Crystal; System; Method; Remark; Zinc-67 quadrupolar coupling C_Q [MHz]
amorphous phase of InGaZnO4 (270 K/ps quench); "Zn atom (bonded to 4 O; 2.89 Å from the defect) at interstitial H (charge -1; as a hydroxyl; nearest metals Ga at 2.2 Å, In at 2.6 Å, In at 2.6 Å, Zn at 2.9 Å and In at 3.4 Å)"; LAK on r2SCAN geometries; "such values missed their lab check; a learned potential made the glass; it may ionize in a larger cell; metals trap two of the electrons, and in HSE06 such forms are almost never as stable as charge +1"; -12.5